r2SCAN+U gives Y2FeAlO6 (space group P21/c) a magnetization M of 0.00 Bohr magnetons per atom.

r2SCAN+U predicts that Cd2FeGeO4 (space group P1) has a magnetization M of 0.00 Bohr magnetons per atom.

r²SCAN predicts that Sc5BTe4 (space group I4/m) has a magnetization M of 0.00 Bohr magnetons per atom.

r²SCAN predicts that AmTi2O6 (space group C2/m) has a magnetization M of 0.00 Bohr magnetons per atom.

r²SCAN gives Ti7In5 (space group C2/m) a magnetization M of 0.00 Bohr magnetons per atom.

r²SCAN gives Na2LiRhO4 (space group P2/m) a magnetization M of 0.00 Bohr magnetons per atom.

r2SCAN+rVV10 gives Na3Y2TiTe6 (space group C2/m) a magnetization M of 0.00 Bohr magnetons per atom.

r2SCAN+U predicts that Na2MnIn2O6 (space group C2/m) has a magnetization M of 0.00 Bohr magnetons per atom.

r²SCAN predicts that Cu2NiSn3S8 (space group R-3m) has a magnetization M of 0.00 Bohr magnetons per atom.

r2SCAN+rVV10 gives Ba2BeUS5 (space group Cmc21) a magnetization M of 0.00 Bohr magnetons per atom.

r²SCAN gives trinickel aluminide (space group Pmmn) a magnetization M of 0.00 Bohr magnetons per atom. Experimentally, Ni3Al (L12, Pm-3m) has a saturation moment per atom of 0.0575 μB.

r2SCAN+rVV10 gives Cs3CeY2Se6 (space group C2/m) a magnetization M of 0.08 Bohr magnetons per atom.

r²SCAN gives Ti2NiPd (space group Pmm2) a magnetization M of 0.00 Bohr magnetons per atom.

r²SCAN predicts that A-type europia has a magnetization M of 2.40 Bohr magnetons per atom.

r²SCAN gives SrCuMgF6 (space group P-31c) a magnetization M of 0.11 Bohr magnetons per atom.

r²SCAN gives Sr2MnPaS6 (space group P21/c) a magnetization M of 0.40 Bohr magnetons per atom.